Calculated properties

crystal, system, functional, PKA displacement at t = 408.01 fs [Å], PKA displacement at t = 610.06 fs [Å]
AlF3, "PKA on the Al sublattice, α-AlF3, 6-fold F-coordinated knock-on atom, 176-atom supercell, 0 K, kick direction about 3° from [10-10], 40° from the nearest bond, impact parameter 1.1 Å to the F atom 1.4 Å ahead, a single 81 eV recoil event", r²SCAN molecular dynamics, 4.96, 4.39